DFT results

We ran BEEF-vdW on δ-YH2 in Fm-3m and found that its ΔHf is -0.66 eV atom⁻¹. In the lab, YH2 (Fm-3m) shows a formation enthalpy of -54 kcal/mol (298.15 K).
We ran BEEF-vdW on 211 MAX phase Nb2AlC (remark: without LO-TO splitting) and found that its highest-frequency Γ mode without LO–TO splitting is 627 cm⁻¹.